Calculated properties

Formula & Symmetry & Case & Theory & Remark & Highest phonon wavenumber at q = 0 (without LO–TO splitting) [cm-1] \\
\hline
rhombohedral AlBiO$_3$ & R-3, no. 148 & (0001) in-plane biaxial strain of +2.4% & PBE+D3(BJ) & without LO-TO splitting & 675 \\